Computed values

Q: What does r²SCAN give for KNaLa$_{2}$V$_{2}$O$_{8}$ (P4/nmm, tetragonal)?
A: The bulk modulus K is 109 GPa.

Task: estimate the r2SCAN+rVV10 result for Na$_{2}$LiSn$_{3}$N$_{3}$ (Cmc2$_{1}$, orthorhombic).
Answer: calculated density 4.97 g cm⁻³, ΔE vs. competing phases 24 meV/atom and cohesive energy 3.43 eV/atom

Task: estimate the r²SCAN result for K$_{2}$NaSrCaY$_{3}$Mn$_{4}$O$_{16}$ (P2$_{1}$/m, monoclinic).
Answer: atomic volume 12.2 Å3/atom

Q: What does r²SCAN give for Nb$_{8}$FeSi$_{3}$ (P422, tetragonal)?
A: The atomic volume is 16.2 Å3/atom.

Q: What does r2SCAN+D4 give for Nb$_{3}$Te$_{2}$Br$_{4}$ (P$\bar{1}$, triclinic)?
A: The area-normalized exfoliation energy is 12.6 meV/Å².

Task: estimate the r2SCAN+U result for NiCoO$_{2}$ (R$\bar{3}$m, rhombohedral).
Answer: bulk modulus K 203 GPa

Task: estimate the HSE result for Be$_{3}$ScN$_{3}$ (R$\bar{3}$, rhombohedral).
Answer: calculated band gap 3.21 eV

Task: estimate the r²SCAN result for BeCN$_{2}$ (P$\bar{3}$c1, trigonal).
Answer: net magnetic moment μ 0.00 μB per atom